Task: estimate the B1WC result for Rb3KZn2SnPb [Pm] (remark: doubtful: it includes the strain energy of another functional's geometry).
Answer: energy of mixing from Rb3KZn2Pb2 and Rb3KZn2Sn2 in the Pm structure 0.188 meV/atom